V_O + H near the interface of a-SiO₂ on a-InGaZnO₄, d_int = 5.6 Å (in a-SiO₂, from interface #1) by r2SCAN (remark: one site in one model; not checked against measurements) → binding energy Eb referenced to an isolated H atom, positive for a bound state, with the defect charge unchanged at +1 4.26 eV, binding energy with respect to atomic H (positive = exothermic binding) at EF = EC of amorphous InGaZnO₄ 3.35 eV